Simulation summary

[As(C₂H₃O₂)₂(OH)(H₂O)] dissolved in water, seesaw, singlet, ligand bound by 2 carboxyl O; ligand, in any protonation state: acetate / ωB97M-V/SMD//B3LYP-D4 with 12 explicit outer waters / total IAO charge on the outer water molecules -0.09 e
aqueous [Mn(HSO4)(H2O)5]⁺, octahedral, sextet, ligand bound by 1 sulfuryl O, protonated at sulfuryl O; ligand, in any protonation state: sulfate / ωB97M-V/SMD//B3LYP-D4 with 12 explicit outer waters / total IAO charge on the outer water molecules 0.46 e
[Ti(NH₃)(OH)₄(H₂O)] dissolved in water, octahedral, S = 0 / ωB97M-V/SMD//B3LYP-D4 with 12 explicit outer waters (remark: a structure keeps a stray imaginary mode) / total IAO charge on the outer water molecules -0.05 e
[As(C₄H₃O₆)(OH)]⁻(aq), trigonal pyramidal, singlet, ligand bound by 1 alcohol O and 1 carboxyl O, protonated at alcohol O; ligand, in any protonation state: L-tartrate / ωB97M-V/SMD//B3LYP-D4 with 12 explicit outer waters / total IAO charge on the outer water molecules -0.42 e
[Co(C₇H₄O₃)(H₂O)₄] dissolved in water, octahedral, quartet, ligand bound by 1 carboxyl O and 1 phenolic O; ligand, in any protonation state: salicylate / ωB97M-V/SMD//B3LYP-D4 with 12 explicit outer waters / total IAO charge on the outer water molecules 0.11 e
aqueous [Ge(C3H2O4)2(OH)(H2O)]⁻, octahedral, singlet, ligand bound by 4 carboxyl O; ligand, in any protonation state: malonate / ωB97M-V/SMD//B3LYP-D4 with 12 explicit outer waters / total IAO charge on the outer water molecules -0.19 e
[Sc(C₃H₂O₄)₂(H₂O)₂]⁻(aq), octahedral, singlet, ligand bound by 4 carboxyl O; ligand, in any protonation state: malonate / ωB97M-V/SMD//B3LYP-D4 with 12 explicit outer waters / total IAO charge on the outer water molecules -0.13 e
aqueous [Cu(C4H4O5)(H2O)2]⁻, T-shaped, singlet, ligand bound by 1 carboxyl O, protonated at alcohol O; ligand, in any protonation state: L-malate / ωB97M-V/SMD//B3LYP-D4 with 12 explicit outer waters / total IAO charge on the outer water molecules -0.24 e
[MoO(C₅H₇O₂)(OH)₂(H₂O)] dissolved in water, octahedral, doublet, ligand bound by 2 carbonyl O; ligand, in any protonation state: acetylacetonate / ωB97M-V/SMD//B3LYP-D4 with 12 explicit outer waters / total IAO charge on the outer water molecules -0.08 e
[PdBr(H₂O)₃]+ in aqueous media, singlet square-planar complex / ωB97M-V/SMD//B3LYP-D4 with 12 explicit outer waters / total IAO charge on the outer water molecules 0.48 e
[Ti(H₂PO₄)₂(OH)₃(H₂O)]⁻(aq), octahedral, singlet, ligand bound by 2 phosphoryl O, protonated at phosphoryl O ×4; ligand, in any protonation state: phosphate / ωB97M-V/SMD//B3LYP-D4 with 12 explicit outer waters / total IAO charge on the outer water molecules 0.02 e
aqueous [Pb(CH2N5)(OH)(H2O)3], roughly square pyramidal, singlet, ligand bound by 1 ring N; ligand, in any protonation state: 5-aminotetrazolate / ωB97M-V/SMD//B3LYP-D4 with 12 explicit outer waters / total IAO charge on the outer water molecules -0.24 e
[Mo(C₄H₄O₆)(H₂O)₃]+ in aqueous media, octahedral, quartet, ligand bound by 1 alcohol OH and 2 carboxyl O, protonated at alcohol O and coordinated alcohol O; ligand, in any protonation state: L-tartrate / ωB97M-V/SMD//B3LYP-D4 with 12 explicit outer waters / total IAO charge on the outer water molecules 0.41 e
[TeO(C₂H₅NO₂)(OH)₂(H₂O)] dissolved in water, square pyramidal, singlet, ligand bound by 1 carboxyl O, protonated at amine N; ligand, in any protonation state: glycinate / ωB97M-V/SMD//B3LYP-D4 with 12 explicit outer waters / total IAO charge on the outer water molecules -0.14 e
[MoO₃(HPO₄)]2- (solvent: water), tetrahedral, singlet, ligand bound by 1 phosphoryl O, protonated at phosphoryl O; ligand, in any protonation state: phosphate / ωB97M-V/SMD//B3LYP-D4 with 12 explicit outer waters / total IAO charge on the outer water molecules -0.45 e
[La(HSO₄)(H₂O)₇]²⁺(aq), square antiprismatic, singlet, ligand bound by 1 sulfuryl O, protonated at sulfuryl O; ligand, in any protonation state: sulfate / ωB97M-V/SMD//B3LYP-D4 with 12 explicit outer waters / total IAO charge on the outer water molecules 0.57 e